Calculated properties

HSE06 ΔSCF on r²SCAN+rVV10 geometries gives an O atom (in C2H8HfInO3; bonded to H, Hf and In) of the adsorbed product of the step Hf-O-H* + InMe3 → Hf-O-InMe2* + CH4 (earlier: HfCl4 binds at O-H and loses Cl as HCl, then H2O replaces the grafted group's Cl with OH, releasing HCl (three times)) on α-cristobalite SiO$_2$ (101) with silanol number α$_{OH}$ = 4.9 nm⁻² (single silanols) (adsorbed at an areal density of 0.61/nm²) (remark: not checked against measurements; the product may have lower forms) a ΔE$_B$(O 1s) relative to O bound to 2 H in H$_2$O(g) of -1.80 eV.